| Compound | Space group | Functional | Remark | Result |
|---|---|---|---|---|
| RhZnGa | Pmmm, orthorhombic | r2SCAN | - | absorptive part of the interband relative permittivity at 3 eV 4.9; absorptive part of the interband relative permittivity at 5 eV 9.5 |
| BaAl2TeO6 | C2/c, monoclinic | r2SCAN | - | electron effective mass m* 5.20 m₀ |
| Sc2FeCo2 | Immm | r2SCAN | metallic, and in good metals electrons carry most of the heat | Pugh's ductility index (B/G) 3.08; longitudinal sound velocity vL 5.39 km s⁻¹; speed of sound (transverse waves) 2.57 km s⁻¹; mean sound speed 2.89 km s⁻¹; TD 345 K; minimum lattice thermal conductivity 0.94 W/(m·K) |
| Mg2Ni2Ge3 | C2/m, monoclinic | r2SCAN | - | reflectivity for light of wavelength 450 nm 51 %; reflectivity for light of wavelength 550 nm 53 %; reflectivity for light of wavelength 633 nm 56 %; reflectivity for light of wavelength 650 nm 56 % |
| α-SrBr2 | - | r²SCAN+rVV10 | - | bulk modulus B 28 GPa |
| Ti3V2N4 | C2/m, monoclinic | r2SCAN | - | stiffness matrix element C11 448 GPa; stiffness matrix element C12 134 GPa; stiffness matrix element C13 168 GPa; stiffness matrix element C22 517 GPa; stiffness matrix element C23 117 GPa; stiffness matrix element C33 524 GPa |
| CsNaPuF6 | P-31c, trigonal | r²SCAN+U | - | Na quadrupolar coupling constant CQ (absolute value) 0.714 MHz; highest NQR transition frequency for Na 0.401 MHz; electric field gradient (EFG) Vzz at fluorine nuclei 3.43 ×10²¹ V/m²; asymmetry parameter of the electric field gradient at F 0.07 |
| Hg2AsCl2 | C2/m, monoclinic | r²SCAN+rVV10 | - | Cl 3p orbital occupancy per atom 5.7; mean energy of the filled chlorine 3p states measured from the valence band edge -1.78 eV |
| CuGaGeS4 | I-4, tetragonal | r2SCAN | - | E(VB) − E(VB−1) 0.00 eV |
| Cr9FeB6 | I4/m, tetragonal | r2SCAN | - | shear elastic modulus 199 GPa; Young's modulus E 467 GPa; Poisson's ratio σ 0.17; ρ 6.71 g/cc; B 239 GPa; universal elastic anisotropy (AU) 0.09 |
| NiSnOS | P-1, triclinic | r2SCAN | - | electric field gradient (EFG) Vzz at nickel nuclei -3.95 ×10²¹ V/m²; asymmetry parameter of the electric field gradient at Ni 0.31; Ni quadrupolar coupling constant CQ (absolute value) 15.5 MHz; highest NQR transition frequency for Ni 7.86 MHz; electric field gradient (EFG) Vzz at tin nuclei -28.0 ×10²¹ V/m²; asymmetry parameter of the electric field gradient at Sn 0.38 |
| Tl3LaPu2Se6 | C2/m, monoclinic | r²SCAN+rVV10 | - | average QTAIM atomic volume of Tl 31.6 Å³; average QTAIM atomic volume of La 22.1 Å³; average QTAIM atomic volume of Pu 21.8 Å³; average QTAIM atomic volume of Se 34.2 Å³ |
| C6H8O6 | P2_1, monoclinic | r²SCAN+rVV10 shifted to the HSE06 gap | - | index of refraction at 16° to the a-axis for a wavelength of 589 nm 1.59; refractive index (589 nm, 19° from c) 1.64; b-axis refractive index at 589 nm 1.65 |
| Y4SnC2S | P-6m2, hexagonal | r2SCAN | - | occupied C 2p band center relative to the Fermi level -1.55 eV; S 3p orbital occupancy per atom 4.8; occupied S 3p band center relative to the Fermi level -3.95 eV |
| K2CuAsCl6 | C2, monoclinic | r²SCAN+rVV10 | - | average QTAIM atomic volume of K 21.9 Å³; average QTAIM atomic volume of Cu 13.2 Å³; average QTAIM atomic volume of As 14.4 Å³; average QTAIM atomic volume of Cl 29.3 Å³ |
| C12H12I2N2Zn | C2/c | r²SCAN+rVV10 | - | E(VB) − E(VB−1) 0.00 eV |